According to LDA, anatase TiO2 with 2 In for Ti and 1 Mo for Ti in 8 formula units (lowest arrangement found, stress-free, space group P1, the ideal anatase cell's axes a ≤ b) (remark: not checked against measurements; includes local shifts around the defects) has an average Ti polar off-centering along a of 0.011 angstrom, a mean polar displacement Δ_Ti along b of 0.013 angstrom and a mean Ti polar displacement along the c axis of 0.012 angstrom. At the r2SCAN+rVV10 level, rutile TiO<sub>2</sub> codoped with 1 Al_Ti and 1 Ta_Ti per 8 f.u. (epitaxial (110) film at a biaxial strain of -2%, most stable of the arrangements tested, Cm phase, in the ideal rutile frame with a ≤ b) (remark: not checked against measurements; for one orientation of the dopants; undoped rutile TiO2 comes out much too soft; includes local shifts around the defects) shows an average Ti polar off-centering along a of 0.024 angstrom, a mean polar displacement Δ_Ti along b of 0.024 angstrom and a mean Ti polar displacement along the c axis of 0.024 angstrom. At the r2SCAN+rVV10 level, a superlattice of alternating rutile TiO<sub>2</sub> and SiO<sub>2</sub> layers in the (110) orientation (1 and 3 cation planes in turn, stress-free, space group Pmm2, the ideal rutile cell's axes a ≤ b) (remark: not checked against measurements; undoped rutile TiO2 comes out much too soft) shows an average Ti polar off-centering along a of 0.000 angstrom, a mean polar displacement Δ_Ti along b of 0.000 angstrom, a mean Ti polar displacement along the c axis of 0.065 angstrom and an ionic polarisation using formal charges of 5.4 μC/cm2. At the r2SCAN+rVV10 level, anatase-type TiO<sub>2</sub> containing 1 titanium vacancy and 4 O-site F for every 8 formula units (energetically preferred among sampled configurations, mechanically free, P2 structure, axes a ≤ b of the anatase parent cell) (remark: not checked against measurements; includes local shifts around the defects) shows an average Ti polar off-centering along a of 0.011 angstrom, a mean polar displacement Δ_Ti along b of 0.011 angstrom, a mean Ti polar displacement along the c axis of 0.000 angstrom and an ionic polarisation using formal charges of 2.9 μC/cm2. According to r2SCAN+rVV10, perovskite SrTiO3 with 1 Bi for Sr and 1 Li for Sr in 8 formula units (lowest arrangement found, stress-free, space group P4mm, pseudocubic axes a ≤ b ≤ c) (remark: not checked against measurements; omits the quantum motion that keeps real SrTiO3 non-polar; includes local shifts around the defects) has an average Ti polar off-centering along a of 0.000 angstrom, a mean polar displacement Δ_Ti along b of 0.000 angstrom and a mean Ti polar displacement along the c axis of 0.190 angstrom. According to r2SCAN+rVV10, rutile TiO<sub>2</sub> codoped with 1 Al_Ti and 1 Ta_Ti per 8 f.u. (lowest-energy configuration found, (110) film epitaxially strained to RuO<sub>2</sub>, space group Cm, axes of the ideal rutile cell with a ≤ b) (remark: not checked against measurements; for one orientation of the dopants; undoped rutile TiO2 comes out much too soft; includes local shifts around the defects) has an average Ti polar off-centering along a of 0.044 angstrom, a mean polar displacement Δ_Ti along b of 0.044 angstrom and a mean Ti polar displacement along the c axis of 0.068 angstrom. According to PBEsol, La-substituted rutile TiO<sub>2</sub> (8-f.u. supercell, 2 La_Ti, 1 oxygen vacancy) (energetically most favorable arrangement found, stress-free (P1), referred to the ideal rutile cell with a ≤ b) (remark: not checked against measurements; the rutile cell is probably only metastable; the rutile cell is partly reconstructed; undoped rutile TiO2 comes out much too soft; includes local shifts around the defects) has an average Ti polar off-centering along a of 0.040 angstrom, a mean polar displacement Δ_Ti along b of 0.032 angstrom, a mean Ti polar displacement along the c axis of 0.027 angstrom and an ionic polarisation using formal charges of 6.1 μC/cm2. According to r2SCAN+rVV10, a superlattice of alternating rutile TiO<sub>2</sub> and HfO<sub>2</sub> layers in the (100) orientation (stress-free P2 phase, 3/3 cation-plane repeat, a, b, c directions of ideal rutile) (remark: not checked against measurements; undoped rutile TiO2 comes out much too soft) has an average Ti polar off-centering along a of 0.000 angstrom, a mean polar displacement Δ_Ti along b of 0.000 angstrom and a mean Ti polar displacement along the c axis of 0.199 angstrom. According to LDA, rutile TiO<sub>2</sub> with 1 Ti replaced by Sc and 1 interstitial hydrogen in a supercell of 8 formula units (energetically most favorable arrangement found, stress-free (P1), referred to the ideal rutile cell with a ≤ b) (remark: not checked against measurements; undoped rutile TiO2 comes out much too soft; includes local shifts around the defects) has an average Ti polar off-centering along a of 0.041 angstrom, a mean polar displacement Δ_Ti along b of 0.007 angstrom, a mean Ti polar displacement along the c axis of 0.000 angstrom and an ionic polarisation using formal charges of 7.0 μC/cm2. At the r2SCAN+rVV10 level, Hf-alloyed SrTiO<sub>3</sub> perovskite with 1 Hf on the Ti sublattice per 4 formula units ((001) epilayer with +1% biaxial strain, sp. gr. P1, pseudocubic a ≤ b) (remark: not checked against measurements; for one orientation of the dopants; omits the quantum motion that keeps real SrTiO3 non-polar; includes local shifts around the defects) shows an average Ti polar off-centering along a of 0.081 angstrom, a mean polar displacement Δ_Ti along b of 0.079 angstrom and a mean Ti polar displacement along the c axis of 0.063 angstrom. At the PBEsol level, Ruddlesden-Popper Ca3Ti2O7 ((001) film at 0% biaxial strain, space group Cmc21, the ideal Ruddlesden-Popper cell's axes a ≤ b) (remark: not checked against measurements) shows an average Ti polar off-centering along a of 0.049 angstrom, a mean polar displacement Δ_Ti along b of 0.049 angstrom and a mean Ti polar displacement along the c axis of 0.000 angstrom. At the PBEsol level, a perovskite-type SrTiO<sub>3</sub>/SrHfO<sub>3</sub> superlattice with (111) interfaces (2 and 2 cation planes in turn, stress-free, space group Pc, pseudocubic axes a ≤ b ≤ c) (remark: not checked against measurements; omits the quantum motion that keeps real SrTiO3 non-polar) shows an average Ti polar off-centering along a of 0.010 angstrom, a mean polar displacement Δ_Ti along b of 0.004 angstrom, a mean Ti polar displacement along the c axis of 0.004 angstrom and an ionic polarisation using formal charges of 0.3 μC/cm2. At the PBEsol level, perovskite SrTiO3 ((110) film clamped to the lattice of SrIrO3, space group Cc, pseudocubic axes a ≤ b) (remark: not checked against measurements; omits the quantum motion that keeps real SrTiO3 non-polar) shows an average Ti polar off-centering along a of 0.045 angstrom, a mean polar displacement Δ_Ti along b of 0.045 angstrom and a mean Ti polar displacement along the c axis of 0.093 angstrom. At the LDA level, Ba-alloyed SrTiO<sub>3</sub> perovskite with 3 Ba on the Sr sublattice per 4 formula units (lowest arrangement found, (001) film at -2% biaxial strain, space group P4mm, pseudocubic axes a ≤ b) (remark: not checked against measurements; for one orientation of the dopants; omits the quantum motion that keeps real SrTiO3 non-polar; includes local shifts around the defects) shows an average Ti polar off-centering along a of 0.000 angstrom, a mean polar displacement Δ_Ti along b of 0.000 angstrom and a mean Ti polar displacement along the c axis of 0.155 angstrom. According to r2SCAN+rVV10, anatase-type TiO<sub>2</sub> containing 1 oxygen vacancy and 1 Ti-site Sr for every 8 formula units (energetically preferred among sampled configurations, mechanically free, P1 structure, axes a ≤ b of the anatase parent cell) (remark: not checked against measurements; the anatase cell is probably only metastable; the anatase cell is partly reconstructed; includes local shifts around the defects) has an average Ti polar off-centering along a of 0.084 angstrom, a mean polar displacement Δ_Ti along b of 0.098 angstrom, a mean Ti polar displacement along the c axis of 0.159 angstrom and an ionic polarisation using formal charges of 30.8 μC/cm2. At the LDA level, rutile TiO<sub>2</sub> with 1 Ti replaced by Al and 1 interstitial hydrogen in a supercell of 8 formula units (energetically most favorable arrangement found, stress-free (P1), referred to the ideal rutile cell with a ≤ b) (remark: not checked against measurements; undoped rutile TiO2 comes out much too soft; includes local shifts around the defects) shows an average Ti polar off-centering along a of 0.029 angstrom, a mean polar displacement Δ_Ti along b of 0.008 angstrom, a mean Ti polar displacement along the c axis of 0.046 angstrom and an ionic polarisation using formal charges of 8.9 μC/cm2. According to LDA, anatase TiO2 with 1 Sn for Ti in 8 formula units ((101) film at +2% biaxial strain, space group Cm, the ideal anatase cell's axes) (remark: not checked against measurements; includes local shifts around the defects) has an average Ti polar off-centering along a of 0.006 angstrom, a mean polar displacement Δ_Ti along b of 0.000 angstrom, a mean Ti polar displacement along the c axis of 0.003 angstrom and an ionic polarisation using formal charges of 0.9 μC/cm2. At the PBEsol level, anatase TiO2 with 4 Al for Ti and 2 O vacancies in 8 formula units (lowest arrangement found, stress-free, space group P1, the ideal anatase cell's axes a ≤ b) (remark: not checked against measurements; the anatase cell is probably only metastable; the anatase cell is partly reconstructed; an anion lies between two sites, so this means little; includes local shifts around the defects) shows an average Ti polar off-centering along a of 0.007 angstrom, a mean polar displacement Δ_Ti along b of 0.241 angstrom, a mean Ti polar displacement along the c axis of 0.150 angstrom and an ionic polarisation using formal charges of 38.0 μC/cm2. According to r2SCAN+rVV10, a perovskite-type SrTiO<sub>3</sub>/CaHfO<sub>3</sub> superlattice with (111) interfaces (3 and 1 cation planes in turn, stress-free, space group R3, pseudocubic axes a ≤ b ≤ c) (remark: not checked against measurements; omits the quantum motion that keeps real SrTiO3 non-polar) has an average Ti polar off-centering along a of 0.055 angstrom, a mean polar displacement Δ_Ti along b of 0.055 angstrom and a mean Ti polar displacement along the c axis of 0.055 angstrom. According to LDA, the anatase polymorph of TiO<sub>2</sub> with substitution of 1 Ti by Sc and 1 O by Cl in every 8 formula units (energetically most favorable arrangement found, no external stress, Cm space group, axes of the anatase parent cell with a ≤ b) (remark: not checked against measurements; functionals give different space groups; includes local shifts around the defects) has an average Ti polar off-centering along a of 0.068 angstrom, a mean polar displacement Δ_Ti along b of 0.000 angstrom and a mean Ti polar displacement along the c axis of 0.018 angstrom. According to LDA, rutile-type TiO<sub>2</sub> with 1 Hf substituted for Ti per 8 formula units ((110) film at +2% biaxial strain, space group Cm, the ideal rutile cell's axes a ≤ b) (remark: not checked against measurements; functionals disagree on whether it's polar; for one orientation of the dopants; its symmetry isn't settled; undoped rutile TiO2 comes out much too soft; includes local shifts around the defects) has an average Ti polar off-centering along a of 0.004 angstrom, a mean polar displacement Δ_Ti along b of 0.004 angstrom and a mean Ti polar displacement along the c axis of 0.011 angstrom. At the r2SCAN+rVV10 level, perovskite SrTiO3 with 1 Na for Sr and 1 F for O in 8 formula units (lowest arrangement found, stress-free, space group Cm, pseudocubic axes a ≤ b ≤ c) (remark: not checked against measurements; omits the quantum motion that keeps real SrTiO3 non-polar; includes local shifts around the defects) shows an average Ti polar off-centering along a of 0.064 angstrom, a mean polar displacement Δ_Ti along b of 0.064 angstrom and a mean Ti polar displacement along the c axis of 0.034 angstrom. At the r2SCAN+rVV10 level, B-substituted rutile TiO<sub>2</sub> (8-f.u. supercell, 2 B_Ti, 1 oxygen vacancy) (energetically most favorable arrangement found, stress-free (P1), referred to the ideal rutile cell with a ≤ b) (remark: not checked against measurements; the rutile cell is probably only metastable; undoped rutile TiO2 comes out much too soft; includes local shifts around the defects) shows an average Ti polar off-centering along a of 0.016 angstrom, a mean polar displacement Δ_Ti along b of 0.039 angstrom and a mean Ti polar displacement along the c axis of 0.069 angstrom. According to LDA, rutile TiO<sub>2</sub> with 1 Ti replaced by La and 1 interstitial lithium in a supercell of 8 formula units (energetically most favorable arrangement found, stress-free (P1), referred to the ideal rutile cell with a ≤ b) (remark: not checked against measurements; the rutile cell is partly reconstructed; undoped rutile TiO2 comes out much too soft; includes local shifts around the defects) has an average Ti polar off-centering along a of 0.058 angstrom, a mean polar displacement Δ_Ti along b of 0.085 angstrom and a mean Ti polar displacement along the c axis of 0.027 angstrom. According to PBEsol, the perovskite compound SrTiO<sub>3</sub> ((110) film clamped to the lattice of BaSnO3, space group Cc, pseudocubic axes a ≤ b) (remark: not checked against measurements; omits the quantum motion that keeps real SrTiO3 non-polar) has an average Ti polar off-centering along a of 0.135 angstrom, a mean polar displacement Δ_Ti along b of 0.135 angstrom and a mean Ti polar displacement along the c axis of 0.200 angstrom. At the PBEsol level, perovskite SrTiO3 with 1 Ba for Sr in 4 formula units ((111) film at +2% biaxial strain, space group Pm, pseudocubic axes a ≤ b ≤ c) (remark: not checked against measurements; for one orientation of the dopants; omits the quantum motion that keeps real SrTiO3 non-polar; includes local shifts around the defects) shows an average Ti polar off-centering along a of 0.108 angstrom, a mean polar displacement Δ_Ti along b of 0.096 angstrom and a mean Ti polar displacement along the c axis of 0.096 angstrom. According to PBEsol, rutile TiO2 with 1 Y for Ti and 1 F for O in 16 formula units (lowest arrangement found, stress-free, space group Cm, the ideal rutile cell's axes a ≤ b) (remark: not checked against measurements; the rutile cell can't hold a distortion that may lower it; functionals disagree on how polar it is; undoped rutile TiO2 comes out much too soft; includes local shifts around the defects) has an average Ti polar off-centering along a of 0.011 angstrom, a mean polar displacement Δ_Ti along b of 0.011 angstrom and a mean Ti polar displacement along the c axis of 0.054 angstrom. According to LDA, Ruddlesden-Popper Sr2TiO4 ((001) film clamped to the lattice of SrMoO3, space group Fmm2, the ideal Ruddlesden-Popper cell's axes a ≤ b) (remark: not checked against measurements; functionals disagree on how polar it is; its symmetry isn't settled) has an average Ti polar off-centering along a of 0.017 angstrom, a mean polar displacement Δ_Ti along b of 0.017 angstrom and a mean Ti polar displacement along the c axis of 0.000 angstrom. At the PBEsol level, Zr-alloyed BaTiO<sub>3</sub> perovskite with 4 Zr on the Ti sublattice per 8 formula units (1 SQS, stress = 0, SG Cc, pseudocubic a ≤ b ≤ c) (remark: not checked against measurements; includes local shifts around the defects) shows an average Ti polar off-centering along a of 0.079 angstrom, a mean polar displacement Δ_Ti along b of 0.097 angstrom and a mean Ti polar displacement along the c axis of 0.097 angstrom. According to PBEsol, anatase TiO2 with 1 Nd for Ti and 1 interstitial H in 8 formula units (lowest arrangement found, stress-free, space group P1, the ideal anatase cell's axes a ≤ b) (remark: not checked against measurements; includes local shifts around the defects) has an average Ti polar off-centering along a of 0.028 angstrom, a mean polar displacement Δ_Ti along b of 0.039 angstrom and a mean Ti polar displacement along the c axis of 0.051 angstrom. According to r2SCAN+rVV10, anatase TiO2 with 2 Sb for Ti and 2 N for O in 8 formula units (lowest arrangement found, stress-free, space group Pmm2, the ideal anatase cell's axes a ≤ b) (remark: not checked against measurements; functionals disagree on whether it's polar; includes local shifts around the defects) has an average Ti polar off-centering along a of 0.000 angstrom, a mean polar displacement Δ_Ti along b of 0.000 angstrom and a mean Ti polar displacement along the c axis of 0.041 angstrom. At the r2SCAN+rVV10 level, Gd-substituted rutile TiO<sub>2</sub> (12-f.u. supercell, 2 Gd_Ti, 1 oxygen vacancy) (energetically most favorable arrangement found, stress-free (P1), referred to the ideal rutile cell with a ≤ b) (remark: not checked against measurements; the rutile cell is partly reconstructed; the rutile cell can't hold a distortion that may lower it; undoped rutile TiO2 comes out much too soft; includes local shifts around the defects) shows an average Ti polar off-centering along a of 0.031 angstrom, a mean polar displacement Δ_Ti along b of 0.056 angstrom and a mean Ti polar displacement along the c axis of 0.011 angstrom.